Computed values

Task: estimate the HSE06 result for I1 La1 N2 Th1 (P21/m) (under 1 GPa).
Answer: maximum distance from La to its first-shell neighbors 2.493 Å and change in cell volume -2.153 %